[r2SCAN] HfO₄V (Cmmm): bulk modulus B = 242 GPa
[r2SCAN] LaO₆ThTiTl (P4/nmm): bulk modulus B = 83 GPa
[r2SCAN] Ga₃Ge₃HNa₄O₁₃ (Cc): bulk modulus B = 54 GPa
[r2SCAN] Ba₁₀O₂₅P₆ (P6̄): bulk modulus B = 61 GPa
[r2SCAN+rVV10] K₂MgO₄Ti (Pca2₁): bulk modulus B = 56 GPa
[r2SCAN+rVV10] Bi₃S₆Sb (Pm): bulk modulus B = 35 GPa
[r2SCAN] Au₂HfMgO₄ (P2/c): bulk modulus B = 135 GPa
[r2SCAN] B₁₀Hf₅PbTa₂Tl (P3m1): bulk modulus B = 147 GPa
[PBEsol] N₅Ti₂W₃ (Ama2): bulk modulus B = 373 GPa
[r2SCAN] CaGe₃Pr (Cmcm): bulk modulus B = 60 GPa
[r2SCAN+U] Fe₂O₇Zn₄ (P2/m): bulk modulus B = 58 GPa
[r2SCAN+U+rVV10] GeNi₄O₂₈Re₄Te₂Ti (P312): bulk modulus B = 64 GPa
[PBEsol] BiHf₃Mg₈N₂ (P3̄m1): bulk modulus B = 59 GPa
[r2SCAN] N₆Ti₅Zr (C2/m): bulk modulus B = 284 GPa
[r2SCAN] Ba₅Br₂NbO₉Sc₂ (P4mm): bulk modulus B = 60 GPa
[r2SCAN+U+rVV10] Fe₆H₁₂O₂₈PbS₄ (R3̄m): bulk modulus B = 60 GPa